Computed values

* monoclinic Ga$_2$O$_3$, S$_\text{O}$-v$_\text{Ga}$ associate, 4 O around the Ga site (mean 1.84 Å) and 3 Ga around the O site (mean 1.87 Å), M = 0 μ_B for charge +3, 1 μ_B for charge +2: hybrid DFT (HSE06) (remark: it has rearranged away from the named sites; the same atoms are lower as another defect; one charge is never the lowest (negative U)) total mass-weighted distortion ΔQ (+3/+2) 6.01 amu^½ Å, largest atom displacement on changing charge state, +3/+2 0.63 Å
* rutile TiO$_2$, Y$_\text{Ti}$ center, total magnetic moment 1 μB for q = 0 and 0 μB for q = -1: HISS (remark: depends on the cell's size) total mass-weighted distortion ΔQ (0/-1) 2.77 amu^½ Å, largest atom displacement on changing charge state, 0/-1 0.19 Å
* monoclinic ZrO2 (P21/c), Ti on Zr's site, net spin 0 μB at charge 0 and 1 μB at charge -1: DFT (r2SCAN) total mass-weighted distortion ΔQ (0/-1) 1.38 amu^½ Å, largest atom displacement on changing charge state, 0/-1 0.13 Å
* rutile GeO$_2$ (P4$_2$/mnm), Fe$_\text{Ge}$ center, total magnetic moment 3 μB for q = +1 and 2 μB for q = 0: DD-r²SCAN total mass-weighted distortion ΔQ (+1/0) 1.03 amu^½ Å, largest atom displacement on changing charge state, +1/0 0.05 Å
* InGaZnO$_4$ (P2/m), Ga$_\text{Zn}$-v$_\text{In}$ associate, with an ordered cation distribution, In sublattice site surrounded by 6 O at 2.19 Å on average, net spin moment 2 μB when the charge is +2 and 1 μB when it is +1: HISS (remark: the same atoms are lower as another defect) total mass-weighted distortion ΔQ (+2/+1) 3.09 amu^½ Å, largest atom displacement on changing charge state, +2/+1 0.21 Å
* As substituting for In near the interface of HfO$_2$ with In-terminated InAs(001), within the InAs layer, 0.9 Å from its lower (001) face (cation-terminated) adjoining HfO$_2$ at interface 2, first shell 2 As + 2 O: hybrid DFT (HSE06) (remark: one site in one model; one charge is only metastable; this method missed its lab check; includes rebonding) mass-weighted distortion ΔQ (+1/0) 14.7 amu^½ Å
* N on O's site near the interface of amorphous HfO2 on amorphous InGa3Zn2O8, 1.1 Å into the amorphous HfO2 from interface 1, at a site bonded to 3 Hf: hybrid DFT (HSE06) (remark: one site in one model; a metastable level; includes a wider rearrangement of the stack; not converged with the cell's size; this method missed its lab check; includes rebonding) mass-weighted distortion ΔQ (+1/0) 19.5 amu^½ Å
* wurtzite BeO (P63mc), B on Be's site, net spin 1 μB at charge -2 and 0 μB at charge -3, in a metastable form at charge -3: DD-r²SCAN (remark: it has rearranged away from the named sites; one charge is never the lowest (negative U)) total mass-weighted distortion ΔQ (-2/-3) 3.49 amu^½ Å, largest atom displacement on changing charge state, -2/-3 0.43 Å
* monoclinic HfO$_2$ (P2$_1$/c), H$_\text{i}$-O$_\text{i}$ associate, spin-polarized, total moment 1 μB at charge state -2 and 0 μB at charge state -3, not the lowest-energy structure but a metastable one at charge state -2: DD-r²SCAN (remark: one charge is never the lowest (negative U); the pair isn't bound at some charges) total mass-weighted distortion ΔQ (-2/-3) 3.05 amu^½ Å, largest atom displacement on changing charge state, -2/-3 0.40 Å
* sapphire (Al$_2$O$_3$), C$_\text{Al}$-v$_\text{O}$ associate, spin-polarized, total moment 0 μB at charge state +1 and 1 μB at charge state 0, not the lowest-energy structure but a metastable one at charge state 0: DD-r²SCAN (remark: one charge is never the lowest (negative U)) total mass-weighted distortion ΔQ (+1/0) 1.49 amu^½ Å, largest atom displacement on changing charge state, +1/0 0.16 Å
* interstitial H near the interface of SiO2 on 4H-SiC(1-100), 5.6 Å into the amorphous SiO2 from interface 2, bonded to 1 O at charge +1, bonded to 1 O at charge -1: hybrid DFT (HSE06) (remark: one site in one model; one charge is only metastable; includes a wider rearrangement of the stack; its rebonding leaves an atom further out short of a bond; involves a charge that breaks a bond of the interface's own; the H stays a proton, with its electrons on the stack's own atoms; not converged with the cell's size; its depth differs with its charge; this method missed its lab check; includes rebonding) mass-weighted distortion ΔQ (0/-1) 20.9 amu^½ Å
* BN (F-43m), Mn on B's site, net spin 3 μB at charge +1 and 4 μB at charge 0, in a metastable form at charge +1: DFT (r2SCAN) total mass-weighted distortion ΔQ (+1/0) 0.94 amu^½ Å, largest atom displacement on changing charge state, +1/0 0.10 Å
* wurtzite GaN (P63mc), Fe on Ga's site next to interstitial N, net spin 3 μB at charge +1 and 4 μB at charge 0, in a metastable form at charge +1: DFT (r2SCAN) (remark: may be a broken-symmetry spin state) total mass-weighted distortion ΔQ (+1/0) 1.27 amu^½ Å, largest atom displacement on changing charge state, +1/0 0.08 Å
* low quartz (SiO$_2$), As$_\text{Si}$-C$_\text{O}$ associate, total magnetic moment 0 μB for q = +1 and 1 μB for q = 0: hybrid DFT (HSE06) (remark: it has rearranged away from the named sites; the same atoms are lower as another defect) total mass-weighted distortion ΔQ (+1/0) 2.55 amu^½ Å, largest atom displacement on changing charge state, +1/0 0.29 Å
* wurtzite AlN (P63mc), Sb on N's site, net spin 0 μB at charge +4 and 1 μB at charge +3, in a metastable form at charge +3: DFT (r2SCAN) (remark: one charge is never the lowest (negative U); the spin is unsure; an unsure charge correction; one charge would lose its carrier to a band) total mass-weighted distortion ΔQ (+4/+3) 4.90 amu^½ Å, largest atom displacement on changing charge state, +4/+3 0.38 Å
* fluorite CaF$_2$, La$_\text{Ca}$ center, total magnetic moment 0 μB for q = -1 and 1 μB for q = -2: DFT (r2SCAN) (remark: one charge would lose its carrier to a band) total mass-weighted distortion ΔQ (-1/-2) 1.50 amu^½ Å, largest atom displacement on changing charge state, -1/-2 0.08 Å